First-principles data

Crystal, System, Functional, Remark, Result
"grain-boundary Zn in fcc Cu, S11 (113)[1-10] symmetric tilt boundary", "solute at the Cu site with the most free volume, 1 atom per 0.85 nm²", r2SCAN, this method missed its lab check, "solute segregation energy, referenced to a substitutional site in bulk Cu (negative values favour segregation) -0.08 eV"
F solute at the CSL-matched Cu(111)‖Ru(0001) interface, "replacing copper 1.0 Å away from the interface, one solute atom every 0.72 nm², ruthenium strained -2.7% and -2.7% to fit a 13:12 ratio of surface cells at 16.1° rotation", r2SCAN, "not checked against measurements; an idealized interface, with no sites tried inside the Ru", "solute segregation energy, referenced to a substitutional site in bulk Cu (negative values favour segregation) -0.31 eV"
Sn segregant at the Ta-terminated Cu(111)/WC-type TaN(0001) coincidence interface, "1 solute per 0.66 nm², 4:3 surface unit cell match, twist angle 30°, TaN strain -0.6% and -0.6%", PBEsol, "not checked against measurements; an idealized interface, with no sites tried inside the TaN", min E_seg vs. substitutional solute in bulk Cu (E_seg < 0: segregation favored) -0.07 eV
Co at the coincidence interface of Cu(111) with Ta-terminated trigonal Ta2N(0001), "one solute atom per 0.72 nm², matched at 13:9 surface cells, rotated by 13.9°, Ta2N strained by -1.2% and -1.2%", RPBE, "not checked against measurements; an idealized interface, with no sites tried inside the Ta2N", min E_seg vs. substitutional solute in bulk Cu (E_seg < 0: segregation favored) -0.35 eV
Ta at the coincidence interface of Cu(111) with bcc Ta(110), "0.78 nm² of interface per solute atom, supercell with 14:10 surface cells, rotation angle 10.2°, in-plane strains in Ta of 3.1% and -2.7%", r2SCAN, "not checked against measurements; an idealized interface, with no sites tried inside the Ta", min E_seg vs. substitutional solute in bulk Cu (E_seg < 0: segregation favored) -0.75 eV
Zr at the metal/ceramic-type coincidence boundary joining Cu(111) to the Si-terminated (111) face of 3C-SiC, "substitutional at the Cu site under greatest compression, 0.72 nm² per solute, 13:9 supercell matching, rotation 13.9°, in-plane strain in SiC of -1.4% and -1.4%", r2SCAN, "not checked against measurements; an idealized interface, with no sites tried inside the SiC", "solute segregation energy, referenced to a substitutional site in bulk Cu (negative values favour segregation) -0.06 eV"
Ge at the Cu(111)/TiN(111) coincidence interface with N-terminated TiN, "1 solute per 0.66 nm², 4:3 surface unit cell match, twist angle 30°, TiN strain -2.4% and -2.4%", PBEsol, "not checked against measurements; an idealized interface, with no sites tried inside the TiN", min E_seg vs. substitutional solute in bulk Cu (E_seg < 0: segregation favored) 0.03 eV
ruthenium at the coincidence-lattice interface of copper (111) with the aluminum-terminated (0001) face of α-phase Al2O3, "1 solute per 0.72 nm², 13:4 surface unit cell match, twist angle 13.9°, Al2O3 strain -4.2% and -4.2%", r2SCAN, "not checked against measurements; an idealized interface, with no sites tried inside the Al2O3; the cell's two interfaces act on each other across the thin layer", min E_seg vs. substitutional solute in bulk Cu (E_seg < 0: segregation favored) -0.22 eV